{"compound": "cubic CdKF3", "method": "r2SCAN+D4", "calculated lowest direct band-gap energy E_dir [eV]": 5.626}
{"compound": "tetragonal SnPbSc2O6", "space_group": "P4/mmm", "method": "vdW-DF-C09", "enthalpy of formation [eV/atom]": -1.4}
{"compound": "SnGeSi4", "space_group": "P-1", "system": "-1.5% uniaxial strain along [010]", "method": "MACE-MPA-0 (machine-learned potential)", "E(ε) − E(0) [meV atom⁻¹]": 1.678, "longitudinal stress in uniaxial tension (+) or compression (−) [GPa]": -1.540}
{"compound": "trigonal MoWSe4", "space_group": "P-3m1", "system": "uniaxial strain ∥ [11-20]: -1.5%", "method": "GFN1-xTB (tight binding)", "E(ε) − E(0) [meV atom⁻¹]": 2.087, "longitudinal stress in uniaxial tension (+) or compression (−) [GPa]": -2.359}